We ran r2SCAN+D3(BJ)-ATM on ScCuSe2 (Pnma, no. 62) and found that its hole mass (harmonic mean over directions) is 0.368 m_e.
When Ga2GeSe (I-42d) is calculated with PBEsol+D3 (remark: doubtful), the hole mass (harmonic mean over directions) is 0.080 m_e.
When Ca4O4BrCl3 (Cm, no. 8) is calculated with HSE06+D3(BJ) (remark: doubtful), the hole mass (harmonic mean over directions) is 2.215 m_e.
We ran DFT (PBEsol) on CsRbGeCl4 (I4mm, no. 107) and found that its hole mass (harmonic mean over directions) is 0.189 m_e, its shear modulus (Hill average) is 9.09 GPa, its Young's modulus (Hill average) is 23.84 GPa, its elastic constant C11 is 47.55 GPa, its elastic constant C12 is 6.92 GPa and its elastic constant C13 is 10.27 GPa.